Simulation summary

With TPSS, we obtain for CoAuSi2 [Pmn2_1, No. 31] (remark: doubtful: the average over energy may be far from the value at the Fermi level itself, and can even change the other way) a density of states within about 0.4 eV of the Fermi energy of 0.355 states/eV per atom.

With PBE, we obtain for TiWAl6 [P4/mmm, No. 123] a density of states within about 0.4 eV of the Fermi energy of 0.355 states/eV per atom.